Computed values

According to ωB97M-V//ωB97X-D3(BJ), the breakup of free C2F5CH2OH⁺ into the CH2OH⁺ fragment ion and its neutral partner C2F5 (parent molecule: 2,2,3,3,3-pentafluoro-1-propanol) (remark: not checked against measurements) has a ΔE_diss(0 K) of 0.60 eV. At the r²SCAN+rVV10 level, Pd adatom on free-standing graphene with a H-passivated six-atom pore (one ring missing), one H on each of the 6 rim atoms (remark: this method missed its lab check) shows a maximum binding energy over all sites, relative to the free atom (positive = bound) of 1.74 eV, a transition-state energy relative to the isolated atom, for passage through the sheet of -1.03 eV, an energy relative to bulk Pd at its deepest site of 2.70 eV, an energy relative to bulk Pd at the transition state for passing through of 3.41 eV, an energy of the most strongly bound site measured from the adatom state on the pristine sheet of -0.22 eV and a transition-state energy for passing through the sheet, relative to an adatom on the pristine sheet of 0.49 eV. According to harmonic transition-state theory on rev-vdW-DF2, the reaction CHNH* → HCN* + H* on Al/Ni-terminated NiAl(110) (remark: this method missed its lab check on barriers) has a base-10 logarithm of the forward reaction rate constant in s⁻¹ at 200 °C of 0.1, a base-10 logarithm of the forward reaction rate constant in s⁻¹ at 300 °C of 2.4, a base-10 logarithm of the forward reaction rate constant in s⁻¹ at 400 °C of 4.1 and a log10 kb (s⁻¹ per site, unit coverages) at 300 °C of 2.5. According to HSE06, a substitutional O impurity at the P site in zinc-blende AlP (space group F-43m, #216) has a closest oxygen–aluminum distance, charge state 0 of 1.92 angstrom, a displacement of O from the lattice site in charge state 0 of 0.60 angstrom, a closest oxygen–aluminum distance, charge state -1 of 1.85 angstrom and a displacement of O from the lattice site in charge state -1 of 0.81 angstrom.